Simulation summary

HSE06-D3//r2SCAN+rVV10 gives SiMe3(NHSiMe3) adsorbed on aminated monoclinic HfO2(001), with 3.8 bridging NH2 and 3.8 bridging OH per nm² (non-dissociative adsorption, θ = 0.95 nm⁻²) (remark: not checked against measurements; the surface is metastable, as it has a lower form) an adsorption energy (negative if bound) of -1.14 eV.

r2SCAN+rVV10 gives the reaction Sn-O + NH3 → Sn-NH2 + H-O of one molecule with one Sn-O bond in amorphous-phase ZnSnO3 (one typical site: 2.03 Å bond, attacked Sn with 6 O neighbors, leaving O with 1 Zn and 2 Sn neighbors, angles to the bond 106° and 128°) (remark: a learned potential made the glass; a higher saddle may lie on the way) a calculated supercell bandgap at the Γ point in the transition state of 1.21 eV.

harmonic transition-state theory on optB88-vdW//rev-vdW-DF2 gives Zn(C2H5)2* dissociation to Zn(C2H5)* + C2H5* on C2H5-precovered Mo(110) (3.6 C2H5 nm⁻²) (1.12 nm² surface supercell) (remark: the same calculation in rev-vdW-DF2 missed its lab check on clean surfaces' barriers; the layer rearranges into a higher form than its reference, and a lower one may exist; an adsorbed state may be short-lived; may be too fast, as any rise to the separated fragments isn't counted) a lg(k_fwd/s⁻¹) at 200 °C of 13.0, a lg(k_fwd/s⁻¹) at 300 °C of 13.1 and a lg(k_fwd/s⁻¹) at 400 °C of 13.1.

transition-state theory on r2SCAN+rVV10 gives the reaction Hf-N + H2 → Hf-H + H-N of one molecule with one Hf-N bond in amorphous-phase Hf2Si2O5N2 (attack at Hf with 3 O and 4 N nearest neighbors, breaking a typical 2.22 Å bond to N, which has 4 Hf neighbors and bond angles of 94°, 112° and 113° with that bond) (remark: not checked against measurements; a learned potential made the glass; other bonds change too; may be several orders of magnitude too high; the search is unsure in glasses with a metal; the attacked bond doesn't fully break; includes a lasting rearrangement of the glass; no tunnelling or back reaction) a log10 of the reaction rate per bond in s⁻¹ at 25 °C, in equilibrium with the gas at 1 bar of -23.6.

r2SCAN on HSE06 geometries predicts that the complex formed by a Ti dopant on a Zr site and a Si dopant on a Zr site (Ti_Zr–Si_Zr) in monoclinic zirconium(IV) oxide (charge +1, spin 1/2, about C1 symmetry, nucleus: Zr with 7 O at 2.04 to 2.27 Å, 2.24 Å from the atom with the most spin) (remark: a lower, rearranged state exists; the isotropic part lacks core polarization; in a test radical the isotropic part was over 25% off the all-electron value) has a ⁹¹Zr dipolar hyperfine term T (A∥ = a_iso + 2T) of 0.30 MHz.

DD-r2SCAN gives N on O's site next to interstitial H in wurtzite ZnO (P63mc) (net spin 1 μB at charge +1 and 0 μB at charge 0, in a metastable form at charge +1) (remark: the carrier changes its orbital on the way; one vibration describes it poorly; from an extrapolated curve; such barriers missed their lab check, and real ones can be far lower) a nonradiative electron capture barrier in the Marcus approximation, charge state +1 before capture of 0.42 eV, a classical hole capture barrier at charge 0 from the configuration coordinate diagram of 0.01 eV and an activation barrier for capture of a hole at charge 0, Marcus model of 0.02 eV.

RPBE//rev-vdW-DF2 predicts that SiHCl3* → SiHCl2* + Cl* on the Ni-terminated (100) surface of δ-Ni2Si (b < a < c setting) with 5.7 CO/nm² preadsorbed (1.05 nm² surface supercell) (remark: the layer rearranges into a higher form than its reference, and a lower one may exist; the saddle has no imaginary mode on a rigid slab; the barrier may be too low, as DFT didn't follow the whole path) has a reverse Ea relative to isolated adsorbed products of 1.25 eV.

transition-state theory on rev-vdW-DF2//r2SCAN+rVV10 gives the reaction N-Ta(NH2)2(NMe2)2* + NH3 → N-Ta(NH2)3(NMe2)* + HNMe2 (co-reactant's ligand exchange; following N-H* + Ta(NMe2)5 → N-Ta(NMe2)4* + HNMe2 and then N-Ta(NMe2)4* + NH3 → N-Ta(NH2)(NMe2)3* + HNMe2 and then N-Ta(NH2)(NMe2)3* + NH3 → N-Ta(NH2)2(NMe2)2* + HNMe2; the grafted Ta is bonded to one NH of the surface) on β-Si3N4(0001) with NH2 at 6.0 × 10¹⁴ cm⁻² and NH at 6.0 × 10¹⁴ cm⁻² (1.50 nm² surface cell) (remark: r2SCAN+rVV10 missed its lab check on barriers) a log10 of the barrier-crossing rate in s⁻¹ per vacant site from the gas phase at 100 °C and 1 Torr of -3.5, a log10 of the barrier-crossing rate in s⁻¹ per vacant site from the gas phase at 200 °C and 1 Torr of -2.4, a log10 of the barrier-crossing rate in s⁻¹ per vacant site from the gas phase at 300 °C and 1 Torr of -1.6, a log10 of the barrier-crossing rate in s⁻¹ per vacant site from the gas phase at 400 °C and 1 Torr of -1.0, a log10(kf/s⁻¹) at 100 °C starting from the adsorbed pre-reaction complex of 1.5 and a log10(kf/s⁻¹) at 200 °C starting from the adsorbed pre-reaction complex of 3.6.

r²SCAN gives a Ce dopant on a Nb site (Ce_Nb) in B-diniobium pentoxide (C2/c) a Q_Bader(Ce), q = +3 of 2.47 e, a Q_Bader(Ce), q = +2 of 2.47 e, a Q_Bader(Ce), q = -1 of 2.46 e and a Q_Bader(Ce), q = -2 of 2.33 e.

r2SCAN+rVV10 predicts that the reaction Si2H6(g) → SiH3* + SiH3* (dissociative adsorption) at two atoms of one trimer (bare As and bare As) on clean GaAs(111)B-2×2 (1.66 nm² cell) (remark: this method missed its lab check on barriers) has a barrier height referenced to the adsorbed state of 1.93 eV, a ΔE‡ measured from the infinitely separated reactants of 1.54 eV, a reverse activation energy of 1.93 eV and an overall kinetic barrier (largest cumulative energy climb between any state and a later one) of 1.93 eV.

PBEsol ΔSCF on HSE06 geometries gives an O atom (bonded to 1 Al at 1.74 Å and 2 Hf at 2.09 to 2.35 Å; 3.0 Å from the defect's centre; 0.2 Å into the amorphous HfO2 from the interface) at an O vacancy with added H (charge +1; 0.5 Å into the amorphous HfO2 from the interface) in a stack of a-HfO2-coated a-Al2O3 (remark: atoms' shifts narrowly missed their lab check; one small model of the interface; includes a wider rearrangement of the stack; atoms move off their sites) an O 1s core-level shift relative to the same atom in the defect-free structure of -0.39 eV, an initial-state contribution to the O 1s core-level shift relative to the same atom without the defect of -0.27 eV and a ΔEB^final(O 1s), screening term only, vs. the same atom without the defect of -0.12 eV.

r2SCAN + T-matrix and Boltzmann transport predicts that a La dopant on an Al site (La_Al) in cubic aluminum monophosphide (neutral defects at 1e20 cm⁻³) (remark: this method missed its lab check) has a ⟨τph-def⁻¹⟩ at 1 THz (IFC perturbation only) of 1.9 ns⁻¹, a ⟨τph-def⁻¹⟩ at 1.5 THz (IFC perturbation only) of 26 ns⁻¹, a ⟨τph-def⁻¹⟩ at 2 THz (IFC perturbation only) of 610 ns⁻¹, a ⟨τph-def⁻¹⟩ at 3 THz (IFC perturbation only) of 90 ns⁻¹, a ⟨τph-def⁻¹⟩ at 4 THz (IFC perturbation only) of 100 ns⁻¹ and a ⟨τph-def⁻¹⟩ at 6 THz (IFC perturbation only) of 65 ns⁻¹.

RPBE on rescaled r2SCAN geometries predicts that a freestanding (11-20) thin film (t = 0.2 nm) of trigonal Al3Ni2 (P-3m1) (1-atomic-layer slab, [0001] transport direction, 300 K) (remark: not checked against measurements) has a G_ball/W (ΔEF = -0.2 eV) of 2.84 G₀/nm, a G_ball/W (ΔEF = -0.1 eV) of 3.49 G₀/nm, a G_ball/W (ΔEF = +0.1 eV) of 2.97 G₀/nm and a G_ball/W (ΔEF = +0.2 eV) of 3.29 G₀/nm.

DD-r2SCAN gives Be on B's site next to a vacancy of B in BN (F-43m) (in its lowest form at each charge) (remark: the pair may not be bound; not checked against measurements) an ε(-/2-) − Ev of 3.15 eV, a pressure coefficient of the (-1/-2) transition level relative to the valence band maximum of 5 meV/GPa and a pressure coefficient of EC − ε(-1/-2) of -1 meV/GPa.

GGA-PBEsol gives Ga-doped polar orthorhombic Hf0.75Zr0.25O2 (Pca2₁) with Ga on 12.5% of cation sites and charge-compensating vacancies on 3.12% of O sites (zero stress, single Hf21Zr7Ga4O62 SQS, single domain, axis 1 ∥ long axis, axis 3 ∥ P (fluorite reference)) (remark: not checked against measurements) a piezo coefficient d33 of -2.0 pm/V, a piezo coefficient d31 of -3.0 pm/V, a piezo coefficient d32 of -2.3 pm/V, a piezo coefficient d15 of -2.2 pm/V, a piezo coefficient d24 of 9.0 pm/V and a thin-film piezoelectric coefficient d33,f along c, substrate-clamped of -3.62 pm/V.

PBE0-D3(BJ)/SMD//B3LYP-D4 with 12 explicit outer waters predicts that [V(H2O)6]³⁺ + NH2OH ⇌ [V(NH2OH)(H2O)5]³⁺ + H2O in water (ligand, in any protonation state: hydroxylamine) (remark: the same calculation in ωB97M-V/SMD missed its lab check; the method's mean absolute error on like measurements is 3.3 log units) has a log₁₀ K_bind (25 °C) of 4.5.

HSE06 on r2SCAN geometries predicts that a metal with a share of the trapped electrons at an O vacancy (charge 0) in In-Ga-Zn oxide (amorphous, 1:3:2 metal atomic ratio) (remark: such values missed their lab check; a learned potential made the glass; some sites include a lasting rearrangement of the glass) has a zinc-67 quadrupolar coupling magnitude C_Q averaged across 7 sites where the atom is zinc of 22.5 MHz, a lower end of the range of ⁶⁷Zn C_Q magnitudes across 7 sites occupied by zinc of 13.4 MHz, a largest absolute ⁶⁷Zn quadrupole coupling constant C_Q among 7 sites occupied by Zn of 37.3 MHz, a 1σ width of the distribution of zinc-67 quadrupolar coupling (C_Q) magnitudes over 7 Zn sites of 8.0 MHz, an arithmetic mean of the unsigned ⁷¹Ga quadrupole couplings C_Q (eQV_zz/h) at 35 such gallium sites of 19.5 MHz and a lowest gallium-71 quadrupolar coupling magnitude C_Q across 35 sites where the atom is gallium of 5.8 MHz.

r²SCAN predicts that a Ga atom (bonded to 4 O at 1.84 to 1.89 Å) in In-Ga-Zn oxide (amorphous, 1:4:1 metal atomic ratio) (quenched, defect-free, sample ID 5) (remark: such values missed their lab check; a learned potential made the glass) has a NQCC C_Q for Ga-71 of -12.5 MHz and an EFG tensor asymmetry of 0.47.

a mean-field microkinetic model on rev-vdW-DF2 (worse than guessing on published processes) predicts that thermal ALD of TiSi2 on Si/Ti-terminated C54-TiSi2(131) (axes a < b < c) from TiF4, then SiHCl3, then H2 (doses: 10 Pa for 2 s then 100 Pa for 10 s then 100 Pa for 10 s, with 5 s purges) (remark: this model missed its lab check; some by-products' volatility is assumed; no growth of TiSi2; that may be false, as this functional puts deposition too far uphill; the outcome rests on a by-product's vapour pressure, which is very unsure) has a net Si atom uptake per ALD cycle at 300 °C of -0.019 atoms/nm² and a net Ti atom uptake per ALD cycle at 300 °C of -0.0097 atoms/nm².

r2SCAN+rVV10 with HSE06 band edges gives interstitial Cl in GaAlSb2 (P-4m2) (an ordered alloy, with the pure elements as reservoirs) (remark: a lower state may be missing; not checked against measurements) a formation energy with the Fermi level at midgap of 0.38 eV and a favoured charge state with the Fermi energy at the middle of the band gap of -1 e.

PBE0-D3(BJ)//ωB97X-D3(BJ) gives the reactant complex of the gas-phase abstraction Pt(MeCp)(CH3)3 + F → Pt(cyclo[C(CH2)CHCHCHCH])(CH3)3 + HF (2S+1 = 2) (remark: not checked against measurements) an enthalpy relative to the separated reactants at 298 K of -181.9 kJ/mol.

LAK on r2SCAN geometries predicts that a Zn atom (neighbours O at 1.87, 1.88 and 1.93 Å; nearest metal Zn at 2.88 Å; 2.32 Å from the defect) at an O vacancy (charge +2; the missing O was bonded to 4 Zn; nearest metals Zn at 2.0 Å, Zn at 2.1 Å, Zn at 2.3 Å, Zn at 2.5 Å and Zn at 3.5 Å) in amorphous In-Zn-O with In:Zn = 1:2 (remark: such values missed their lab check; a learned potential made the glass; includes a lasting rearrangement of the glass) has a ⁶⁷Zn NMR quadrupolar coupling parameter C_Q of 54.7 MHz and an EFG tensor asymmetry of 0.19.

HSE gives a Na dopant on an Al site (Na_Al) in α-aluminum(III) oxide (M_tot = 2 μ_B at q = +2, M_tot = 3 μ_B at q = +1, metastable state at q = +1) (remark: the spin is unsure; a lower electronic state was found; the carrier changes its orbital on the way; from an extrapolated curve; such barriers missed their lab check, and real ones can be far lower) a classical hole capture barrier at charge +1 from the configuration coordinate diagram of 0.74 eV.

HSE06 on r2SCAN geometries gives an O vacancy with one H 4.1 Å away (charge 0; as H on metal; the missing O was bonded to 2 In, 1 Ga and 1 Zn; the metals nearest to the vacant site are In at 1.9 Å, In at 2.1 Å, Zn at 2.2 Å, Ga at 3.3 Å and Ga at 3.4 Å) in amorphous InGaZnO4 (remark: not checked against measurements; a learned potential made the glass; it may ionize in a larger cell; this form is never the stable one in HSE06) a root-mean-square width of the entire electron spin resonance spectrum arising from indium, gallium and hydrogen hyperfine interactions of 396.4 mT, an RMS field spread σB of the whole In, Ga and H EPR hyperfine pattern about its center of gravity (largest single-nucleus contribution excluded) of 44.8 mT and a participation ratio P of the spin distribution (~170-atom cell, whole cell = 1) of 0.038.